Within HSE06 hybrid DFT, polar orthorhombic (Pca21) Hf0.5Zr0.5O2 with Lu on 6.25% of the cation sites and compensating vacancies on 1.56% of the O sites (stress-free, one quasi-random Hf15Zr15Lu2O63 cell) is found to have a mean static permittivity (at fixed strain) of 22.4, a static permittivity along the long axis a (at fixed strain) of 19.4, a static permittivity along b (at fixed strain) of 23.7 and a static permittivity along the polar axis c (at fixed strain) of 24.1.
Within DFT-LDA, SrTiO₃ perovskite with 2 Y on Ti sites and 1 oxygen vacancy per 4 f.u. (lowest-energy configuration found, zero stress, space group Pm, pseudocubic axes a ≤ b ≤ c, single-domain response at 0 K and constant strain) (remark: the same calculation in r2SCAN+rVV10 missed its lab check; omits the quantum motion that keeps real SrTiO3 non-polar) is found to have a mean static permittivity of 20.0, a static permittivity along a of 23.3, a static permittivity along b of 20.7 and a static permittivity along c of 15.9.
Within r2SCAN+rVV10, Sc/F co-substituted polar orthorhombic HfO₂, Sc at 12.5% of the cation sublattice and F at 6.25% of the anion sublattice (zero stress, one Hf₂₈Sc₄O₆₀F₄ special quasirandom structure (SQS)) is found to have a mean static permittivity (at fixed strain) of 19.9, a static permittivity along the long axis a (at fixed strain) of 18.0, a static permittivity along b (at fixed strain) of 20.6 and a static permittivity along the polar axis c (at fixed strain) of 21.1.
polar orthorhombic (space group No. 29) ZrO₂ with Sc on 6.25% of cation sites, compensating V_O on 1.56% and uncompensated V_O on 3.12% of O sites (zero stress, one Zr₃₀Sc₂O₆₁ special quasirandom structure (SQS)) was studied in r2SCAN meta-GGA (remark: not checked against measurements), where its mean static permittivity (at fixed strain) equals 26.3, its mean optical permittivity equals 5.42, its static permittivity along the long axis a (at fixed strain) equals 21.9, its static permittivity along b (at fixed strain) equals 27.1 and its static permittivity along the polar axis c (at fixed strain) equals 29.9.